Simulation summary

[DFT-PBEsol] Li2TaNbO6 [Amm2], (010) surface, 13.1 Å film: computed band gap = 3.37 eV
[DFT-PBE] In2Ga2P3Sb [Cmm2, No. 35], neutral Ga antisite on the Sb site (Ga_Sb), 32-site supercell, all Δμ = 0 relative to the elemental phases (remark: doubtful: it includes the strain energy of another functional's geometry): defect formation enthalpy ΔHf = 1.17 eV
[revPBE+D3(BJ)] cassiterite (tin dioxide), (100) slab, 9.7 Å thick film: valence band maximum below the vacuum level = 7.87 eV [lab value: SnO2 (P42/mnm): ionisation energy 7.9 eV]
[DFT-PBEsol] RuO2 [P42/mnm], N substituting for O, 1 in 16: energy of substitution = 2.33 eV